Task: estimate the PBE0 result for monoclinic TbMg4O(BO3)3 in Cm.
Answer: formation enthalpy -2.86 eV atom⁻¹

Q: What does derived from HSE06, and from the study of self-trapping (r2SCAN, with the carrier's self-interaction removed), with any spin-orbit correction give for baddeleyite-type hafnium oxide?
A: The calculated E_g (incl. any SOC shift) − STH level depth is 4.38 eV.

Q: What does r2SCAN meta-GGA give for triclinic Ca12RuV7O32 in P1?
A: The shear modulus of elasticity is 33 GPa and the elastic modulus is 89 GPa.

Q: What does DFT (PBEsol) give for monoclinic Hf6C5N in C2/m?
A: The calculated density is 13.09 g/cc, the formation energy ΔE_cp relative to the most competing phases is -3 meV per atom and the electronic DOS g(E_F) is 0.16 per eV per atom.

Task: estimate the G0W0 with spin-orbit coupling result for orthorhombic Ca2PdO3 in Immm.
Answer: calculated bandgap 2.01 eV

Q: What does DFT-LDA give for monoclinic ScHf5N6 in C2/m?
A: The atomic volume is 11.1 Å³/atom.

Q: What does r2SCAN meta-GGA give for the (010) surface of Ti3C2N in Immm?
A: The E_surf is 1.60 J/m².

Q: What does HSE06 hybrid DFT give for monoclinic KSr2Si4O10F in P21/c?
A: The calculated smallest valence-to-conduction band separation at the same k-point is 6.70 eV.

Q: What does r2SCAN meta-GGA give for the (132) orthorhombic MnCo5Al6 surface in Cmmm?
A: The E_surf is 2.09 J/m².

When NbB (Bf, orthorhombic, Cmcm) is measured, the density is 7.6 g/cm³.
Q: What does r2SCAN meta-GGA give for hexagonal niobium monoboride in P63/mmc?
A: The calculated density is 7.03 g/cc, the cohesive energy E_c is 6.96 eV atom⁻¹ and the electronic DOS g(E_F) is 0.167 per eV per atom.

Task: estimate the DFT (PBEsol) result for Ca16Zr15WO48 in P-1.
Answer: shear modulus of elasticity 87 GPa and elastic modulus 221 GPa

Task: estimate the r2SCAN+rVV10 result for monoclinic PN9S in P21/c.
Answer: formation enthalpy 0.47 eV atom⁻¹

Q: What does r2SCAN, against HSE06's band edges give for a substitutional fluorine impurity at the nitrogen site in orthorhombic disilicon dinitride oxide in Cmc21?
A: The donor CTL below the CB minimum is 3.93 eV, the acceptor charge transition level referenced to the VBM is 4.43 eV and the deepest defect energy level (above the VBM or below the CBM, whichever is closer) is 2.68 eV.

Q: What does r2SCAN meta-GGA give for orthorhombic CeCo2GeC in Cmcm (remark: the magnetic order is undecided)?
A: The magnetic moment per atom is 0.00 μB/atom.

Task: estimate the r2SCAN meta-GGA result for hexagonal Hf3ZrN4 in P-6m2.
Answer: calculated density 12.06 g/cc, formation energy ΔE_cp relative to the most competing phases 0 meV per atom, cohesive energy E_c 7.43 eV atom⁻¹ and electronic DOS g(E_F) 0.08 per eV per atom

Task: estimate the HSE06 hybrid DFT result for a neutral tellurium monovacancy in rhombohedral Cu3TaTeS3 in R3m.
Answer: net moment change per monovacancy (ΔM_vac) 0.00 μB